First-principles data

[DFT (LDA)] 15R-zinc sulfide, +4.5% (0001) biaxial strain: energy relative to the unstrained structure = 37.39 meV per atom, average in-plane stress (tensile positive) = 6.686 GPa
[MACE-MPA-0 (machine-learned potential)] BaPd2Sn2 (C2/m), +0.8% uniaxial strain along [100]: energy relative to the unstrained structure = 0.252 meV per atom, uniaxial tensile stress (negative in compression) = 0.384 GPa
[GAM] Ba2La4SO7 (R3m, No. 160), +1.5% (0001) biaxial strain: energy relative to the unstrained structure = 3.298 meV per atom, average in-plane stress (tensile positive) = 1.969 GPa
[rVV10] Sn2TiS2Se4 (P-3m1, No. 164), +3% (0001) biaxial strain: energy relative to the unstrained structure = 15.29 meV per atom, average in-plane stress (tensile positive) = 3.154 GPa
[MACE-MPA-0 (machine-learned potential)] RbScGeCl6 (P312, No. 149), -1.5% (10-10) biaxial strain: energy relative to the unstrained structure = 0.794 meV per atom, average in-plane stress (tensile positive) = -0.260 GPa
[DFT-PBEsol] Lu2CrO6 (I-42m, No. 121), +4.5% shear, axes [110] and [001]: energy relative to the unstrained structure = 1.991 meV per atom, shearing stress = 1.107 GPa
[DFT-PBEsol] AlB2P3 (P3m1, No. 156), -1.5% strain applied along the [0001] axis: energy relative to the unstrained structure = 3.132 meV per atom, uniaxial tensile stress (negative in compression) = -4.699 GPa
[rigid-ion Morse (force field)] ilmenite NiTiO3 (R-3), +1.5% uniaxial strain along [1-100] (remark: not the ground state): energy relative to the unstrained structure = 1.865 meV per atom, uniaxial tensile stress (negative in compression) = 3.811 GPa
[DFT (LDA)] ordered AlP0.25As0.75 (Pmm2, No. 25), -1.5% strain applied along the [001] axis: energy relative to the unstrained structure = 1.164 meV per atom, uniaxial tensile stress (negative in compression) = -1.107 GPa
[Stillinger-Weber (force field)] CdZn2S3 (I-4m2, No. 119), +2.25% (001) biaxial strain: energy relative to the unstrained structure = 8.276 meV per atom, average in-plane stress (tensile positive) = 2.718 GPa
[DFT-PBEsol] Mg2PbSiSb4 (I-4, No. 82), +1.6% (001) biaxial strain: energy relative to the unstrained structure = 2.213 meV per atom, average in-plane stress (tensile positive) = 0.665 GPa
[GFN1-xTB (tight binding)] wurtzite beryllium telluride (P63mc, No. 186), (0001) plane strained biaxially by +2.4%, remaining dimensions unchanged: energy relative to the unstrained structure = 16.59 meV per atom, average in-plane stress (tensile positive) = 4.905 GPa
[r2SCAN+SOC] orthorhombic zirconium molybdate, -1% strain applied along the [001] axis (remark: doubtful: the cell isn't fully relaxed): energy relative to the unstrained structure = 0.538 meV per atom, uniaxial tensile stress (negative in compression) = -0.899 GPa
[DFT (r2SCAN)] ordered Ge0.5Sn0.5S0.75Se0.25 (R3m, No. 160), +2.25% shear, axes [1-100] and [0001] (remark: doubtful: it relaxed to a cell whose proportions differ from the given one's by over 8%): energy relative to the unstrained structure = 0.963 meV per atom, shearing stress = 0.562 GPa
[PET-OMat-S (machine-learned potential)] L10 AuCu, -2.4% strain applied along the [001] axis: energy relative to the unstrained structure = 0.477 meV per atom, uniaxial tensile stress (negative in compression) = -0.390 GPa
[PET-OMat-S (machine-learned potential)] hexagonal magnesium boron nitride, -2% (0001) biaxial strain: energy relative to the unstrained structure = 6.850 meV per atom, average in-plane stress (tensile positive) = -4.495 GPa
[vdW-DF2] LaY2LuO6 (P3m1), -1.5% biaxial strain in the (0001) plane (remark: doubtful: the cell isn't fully relaxed): energy relative to the unstrained structure = 5.453 meV per atom, average in-plane stress (tensile positive) = -3.840 GPa
[GFN1-xTB (tight binding)] ordered Ge0.25Si0.75 (Pmma, No. 51), +1% strain applied along the [100] axis: energy relative to the unstrained structure = 0.802 meV per atom, uniaxial tensile stress (negative in compression) = 1.140 GPa
[DFT (r2SCAN)] CaSnS2 (P4/mmm), +1.5% biaxial strain in the (001) plane: energy relative to the unstrained structure = 4.843 meV per atom, average in-plane stress (tensile positive) = 2.077 GPa
[DFT-PBEsol] NaIn2I3 (Immm, No. 71), -1.5% (010) biaxial strain: energy relative to the unstrained structure = 2.776 meV per atom, average in-plane stress (tensile positive) = -0.789 GPa
[PET-OMAD-S+D3(BJ) (machine-learned potential)] IGZO (R3m, No. 160), +2% strain along the [0001] axis, no transverse cell relaxation: energy relative to the unstrained structure = 3.637 meV per atom, uniaxial tensile stress (negative in compression) = 4.960 GPa
[rVV10] ordered GaSe0.5S0.5 (R3m, No. 160), -0.5% strain applied along the [1-100] axis: energy relative to the unstrained structure = 0.160 meV per atom, uniaxial tensile stress (negative in compression) = -0.428 GPa
[DFT (LDA)] ordered Cd0.25Zn0.75Se0.75Te0.25 (Cm, No. 8), -1.5% strain applied along the [001] axis: energy relative to the unstrained structure = 1.086 meV per atom, uniaxial tensile stress (negative in compression) = -0.947 GPa
[r2SCAN+D3(BJ)] InGaBi2S2 (Cm), +2.25% shear strain between [001] and [010]: energy relative to the unstrained structure = 0.847 meV per atom, shearing stress = 0.422 GPa
[SCAN] MgPb2SnS4 (P2/m), +2.4% uniaxial strain along [100], other dimensions held: energy relative to the unstrained structure = 3.896 meV per atom, uniaxial tensile stress (negative in compression) = 2.243 GPa
[DFT-PBEsol] Cs2SeI4 (I4/mmm, No. 139), -2.4% (001) biaxial strain: energy relative to the unstrained structure = 2.569 meV per atom, average in-plane stress (tensile positive) = -0.378 GPa
[DFT (r2SCAN)] ordered In0.25Ga0.25Al0.5Sb0.5As0.5 (Cm, No. 8), +3.6% strain along the [010] axis, no transverse cell relaxation: energy relative to the unstrained structure = 11.27 meV per atom, uniaxial tensile stress (negative in compression) = 3.557 GPa
[DFT-PBEsol] trigonal silver dicyanamide (AgC2N3), +2% strain applied along the [1-100] axis: energy relative to the unstrained structure = 0.165 meV per atom, uniaxial tensile stress (negative in compression) = 0.177 GPa
[DFT (r2SCAN)] delafossite silver indium oxide (R-3m, No. 166), +2.4% strain applied along the [1-100] axis: energy relative to the unstrained structure = 3.660 meV per atom, uniaxial tensile stress (negative in compression) = 3.311 GPa
[GFN1-xTB (tight binding)] Al4NP3 (Amm2, No. 38), -0.75% (001) biaxial strain: energy relative to the unstrained structure = 0.691 meV per atom, average in-plane stress (tensile positive) = -0.774 GPa
[DFT (r2SCAN)] ordered Cu2ZnSiSe2.5S1.5 (P1, No. 1), +6.75% shear, axes [001] and [100]: energy relative to the unstrained structure = 8.128 meV per atom, shearing stress = 1.930 GPa
[mBEEF] FrBiBr6 (R-3), +2.25% biaxial strain in the (11-20) plane: energy relative to the unstrained structure = 1.296 meV per atom, average in-plane stress (tensile positive) = 0.321 GPa